Computed values

| crystal | symmetry | system | method | remark | result |
|---|---|---|---|---|---|
| a-HfO2 with an OH site density of 6.7 sites/nm² | - | reaction O-H* + Ru(C6H6)(chd) → O-Ru(chd)(C6H6·H)* (Ru(C6H6)(chd) = (benzene)(1,3-cyclohexadiene)ruthenium), 1.19 nm² supercell | r2SCAN+rVV10 | one patch of a glass that a learned potential made | Bader charge of the reacting O atom at the transition state -1.27 e; Bader charge of the reacting H atom at the transition state 0.38 e; Bader charge of the reacting Ru atom at the transition state 0.75 e; Bader charge of the reacting C atom at the transition state -0.13 e |
| [Cu(C6H5O7)(H2O)]²⁻ dianion in the aqueous phase | - | roughly tetrahedral, singlet, ligand bound by 1 alcohol OH and 2 carboxyl O, protonated at coordinated alcohol O; ligand, in any protonation state: citrate | B3LYP-D4/C-PCM with 12 explicit outer waters | - | avg. d(Cu–O_carboxyl) 2.154 Å; mean bond length from Cu to the ligand's alcohol OH 2.245 Å; average Cu–O distance to the coordinated water molecules 1.990 Å; total number of HBs donated to the outer solvating waters 1; number of HOH···solute hydrogen bonds from the outer waters 9 |
| aqueous cleavage of the Si-O bond of SiF3-OSi(OH)3 (a cluster model of SiO2) by water (helped by NH4⁺) | - | 3 additional explicit water molecules, 1 M etchant, associative mechanism | PBE0-D3(BJ)/SMD//B3LYP-D4 | this method missed its lab check | free energy of the pre-reaction complex with respect to the isolated reactants at 25 °C 17.2 kJ/mol; relative Gibbs energy of TS1 (Si-O formation, 25 °C, separated reactants taken as zero) 26.5 kJ/mol; Gibbs energy change from the separated reactants to the first intermediate (adduct) at 25 °C 14.5 kJ/mol; ΔG‡(TS2, H transfer) measured from the separated reactants at 25 °C 17.9 kJ/mol; ΔG(separated reactants → adduct Int2) at 25 °C 8.5 kJ/mol; Gibbs free energy change at 25 °C from the isolated reactants to the third transition state (transfer of hydrogen) 30.3 kJ/mol |
| monoclinic ZrO2 | P21/c | interstitial W | HSE06 | a lower state may be missing; spin-orbit coupling matters here, and is left out; less sure for a partly filled d or f shell; an unsure finite-size correction; the host's gap may be too narrow; this method missed its lab check | charge-state transition level (5+/6+) referenced to the VBM 1.17 eV; charge-state transition level (5+/6+) under the CBM 4.10 eV |
| dissociation of adsorbed Mo(CO)3 into adsorbed Mo(CO)2 and CO on Si-terminated hexagonal MoSi2(10-11) | - | - | harmonic transition-state theory on optB88-vdW//rev-vdW-DF2 | the same calculation in rev-vdW-DF2 missed its lab check on barriers; no saddle, and the path may rise further | lg(k_fwd/s⁻¹) at 200 °C 7.5; lg(k_fwd/s⁻¹) at 300 °C 8.5; lg(k_fwd/s⁻¹) at 400 °C 9.2 |
| an isolated pair of neutral Na and La atoms | - | lowest electronic state found, head-on collision, by centre-of-mass energy | scalar-relativistic CCSD(T) | not checked against measurements | r_min(E = 10 eV) 1.707 Å; r_min(E = 30 eV) 1.379 Å; r_min(E = 100 eV) 1.015 Å; r_min(E = 300 eV) 0.764 Å; r_min(E = 1000 eV) 0.525 Å; r_min(E = 3000 eV) 0.3523 Å |
| gas-phase reaction SiH2Cl2 → SiCl2 + H2 | - | - | r2SCAN+rVV10//PBE0-D3(BJ) | the same calculation in ωB97M-V missed its lab check on main-group barriers | ΔH‡ at 298 K for one step 289.6 kJ/mol |
| (CH3)3CN* → CH3C(CH2)(CH3)N* + H* on Mo(111) | - | - | rev-vdW-DF2 | this method missed its lab check | activation energy from the adsorbed reactant 0.64 eV |
| gas-phase reaction Sn(NMe2)(OiPr)3 → Sn(OiPr)3 + NMe2 | - | - | ωB97M(2)//PBE0-D3(BJ) | not checked against measurements | bond-breaking enthalpy at 298 K 256.6 kJ/mol |
| low-k organosilicate glass (SiCOH) with a 1:1 CH3:Si ratio (Si22C22O33H66 supercell) | - | one CO2 molecule, lowest-energy solute site in one amorphous cell, centred 2.37 Å from the nearest atom of the solute-free host, minimum solute–host separation r(O–H) = 2.54 Å | rev-vdW-DF2 on r2SCAN+rVV10 geometries | not checked against measurements; the glass is a bond-switching model | gas insertion energy E_ins (w.r.t. the free gas, negative for binding) -0.28 eV |
| product complex of the gas-phase ligand exchange RhCp(CO)2 + AlH3 → RhH(CO)2 + AlH2Cp | - | total electron spin 0 | ωB97X-D3(BJ) | - | entropy minus the summed entropies of the isolated reactants, all at 1 bar and 298 K -137.5 J/(mol K); Rh–Al distance for the extra bond between the two reactants 2.52 Å; MBO(Rh–Al) for the additional bond between reactants 1 and 2 0.44; Rh–H distance for the extra bond between the two reactants 1.67 Å; MBO(Rh–H) for the additional bond between reactants 1 and 2 0.50; Hirshfeld fragment charge (first reactant) 0.01 e |
| second transition state in the aqueous cleavage of the In-O bond of In(OH)2(H2O)-OIn(OH)2(H2O) (a cluster model of In2O3) by acetic acid | - | 3 further explicit waters, etchant at 1 mol/L, a path on which the metal first binds the new group; at this point: In-O forms and In-O breaks | ωB97M-V/SMD//B3LYP-D4 | - | WBI(In–O_leaving) 0.10; intrinsic atomic orbital partial charge on the central indium atom 1.56 e; IAO-derived partial atomic charge on the O being displaced -0.92 e; WBI(In–O, forming) 0.27 |